DFT results

[r2SCAN] Lu2ZrSeS4 (Cm): net moment = 0.00 μB/atom
[r2SCAN] Pt2AuCd3 (P4/mmm): net moment = 0.00 μB/atom
[r²SCAN+U] sodium vanadium molybdenum oxide (NaVMo2O8) (P2): net moment = 0.00 μB/atom
[PBE] cerium silicide (Ce2Si3) (Cmcm): net moment = 0.00 μB/atom
[r2SCAN] Li4Fe6O11 (C2): net moment = 0.00 μB/atom
[r²SCAN+rVV10] cesium copper zinc selenide (CsCuZn2Se3) (Ama2): net moment = 0.00 μB/atom
[optB86b-vdW] cesium platinum telluride (Cs2PtTe3) (C2/m): net moment = 0.00 μB/atom
[r²SCAN+rVV10] Nd2SiSe (I41/amd) (remark: 4f moments left out): net moment = 0.00 μB/atom
[PBE] cesium copper oxide (Cs4CuO4) (C2/m): net moment = 0.11 μB/atom
[r2SCAN] YbSb2O4Cl (P4/mmm): net moment = 0.00 μB/atom
[r²SCAN+U] FeV(BO3)2 (R-3): net moment = 0.30 μB/atom
[r²SCAN+rVV10] potassium scandium indium selenide (KSc2InSe4) (P-6m2): net moment = 0.00 μB/atom
[PBE] Y-Pt compound Y4Pt3 (I-43d): net moment = 0.00 μB/atom
[r2SCAN] barium nickel germanide (Ba2NiGe3) (P6/mmm): net moment = 0.00 μB/atom
[r2SCAN] ordered Hf0.5Ti0.5O2 (Cmmm): net moment = 0.00 μB/atom
[r²SCAN+rVV10] K4Ca2As2Te (I4/mmm): net moment = 0.00 μB/atom